Computed values

MS-PBEl gives GeMn8 [I4/mmm, #139] (biaxial ε∥ = -1.6%, (001) plane) a density of states within about 0.2 eV of the Fermi level of 1.061 states/eV per atom.
PBEsol predicts that AuIn4Ni7 [P-6m2, #187] has a density of states within about 0.4 eV of the Fermi level of 0.737 states/eV per atom.
HSE06 gives Al6Cu5Ru [Cmmm, #65] a volume of 13.2 Å³ per atom.
r2SCAN predicts that UGeO4 [I41/amd] has a net magnetic moment of 0.33 μB per atom.
HSE06 gives As3Ir4La2Mn [P-4m2, #115] (remark: not the ground state) a computed band gap of 0.00 eV.
PBEsol predicts that AgMgRbTe2 [Cmme, #67] has a volume of 33.1 Å³ per atom.
HSE06 predicts that Al2Ni4ScZr [P-6m2, #187] has a lowest optical phonon at the zone centre (negative if imaginary) of 112.3 cm⁻¹.
PBEsol+SOC gives MnRu [P4/mmm, #123] a net magnetic moment of 0.00 μB per atom.
LDA gives BiCa2I [R-3m, #166] an elastic Debye temperature of 189.9 K.
r2SCAN predicts that Co4Nb8Sb3Sn [Cm, #8] (biaxial ε∥ = -3.6%, (100) plane) has a volume of 17.1 Å³ per atom.
PBEsol gives Ag5AlNiRu [Pmm2, #25] a volume of 15.2 Å³ per atom.
PBEsol predicts that Pt3Ta [Pmmn, #59] (constrained to the TaAu3 lattice) has a mean distance to the nearest neighbour of 2.790 Å and a mean distance from the Pt site to its 12 nearest neighbours of 2.885 Å.